| Formula | Symmetry | Method | Isochore slope dP/dT at room temperature computed with a machine-learned force field [MPa/K] |
|---|---|---|---|
| L12 HfAl3 | Pm-3m | PET-OMAD | 6.11 |